| formula | symmetry | case | functional | remark | WF [eV] |
|---|---|---|---|---|---|
| Cu | Fm-3m, cubic | freestanding 3.03-nm-thick (110)-oriented thin film, 24 atomic layers | DFT-r2SCAN | this method missed its lab check on elements' work functions | 4.37 |